Computed values

| Compound | Case | Theory | Remark | ΔE_removal at the most favorable site found, with any ligands drawn from the surface [eV] |
|---|---|---|---|---|
| H-terminated 4H-SiC(0001) (one H per top Si) with 12.2 H per nm² replaced by Br | removal of one surface atom as CBr4(g), in-plane supercell area: 0.98 nm2 | RPBE//r2SCAN+rVV10 | not checked against measurements; a rebuilt layer, which a real surface needn't reach; an upper bound; on the hexagonally stacked one of this polytype's two terraces | 0.68 |